{"compound": "Al2GeO5", "space_group": "Pnnm", "method": "DD-r2SCANH with spin-orbit coupling", "bandgap difference (lowest direct − fundamental, DD-r2SCANH) [eV]": 0.00}
{"compound": "Ta2Mg3O8", "space_group": "C2/c, monoclinic", "method": "DD-r2SCANH with spin-orbit coupling", "bandgap difference (lowest direct − fundamental, DD-r2SCANH) [eV]": 0.00}
{"compound": "NbLi7O6", "space_group": "P1, triclinic", "method": "DD-r2SCANH with spin-orbit coupling", "bandgap difference (lowest direct − fundamental, DD-r2SCANH) [eV]": 0.19}
{"compound": "HfZnN2", "space_group": "P3m1, trigonal", "method": "DD-r2SCANH with spin-orbit coupling", "bandgap difference (lowest direct − fundamental, DD-r2SCANH) [eV]": 0.42}